DFT results

Formula & Space group & System & Functional & Remark & Result \\
\hline
YAuPb & F-43m & (110) surface, 4.8 Å film & r²SCAN & doubtful: it includes the strain energy of another functional's geometry & specific surface energy 1.05 J m⁻² \\
Hf2N2ClBr & R3m & 2D form, 2L & PBE+D3(BJ) & doubtful & IP 6.01 eV \\
MgCdTiSnO6 & R3 & - & MACE-MPA-0+D3(BJ) (machine-learned potential) & - & polycrystalline shear modulus in the Voigt-Reuss-Hill approximation 63.86 GPa; Young's modulus (Voigt–Reuss–Hill average) 168.9 GPa; elastic stiffness coefficient c11 284.7 GPa; elastic stiffness coefficient c12 141.8 GPa; elastic stiffness coefficient c13 93.11 GPa; elastic stiffness coefficient c33 227.2 GPa \\
Nb2MoN3 & Cmcm & neutral Nb vacancy, 36-atom cell & r²SCAN & - & mean radial displacement of the defect's first coordination shell (positive outward) 0.102 Å; displacement d_max of the most displaced host atom 0.112 Å \\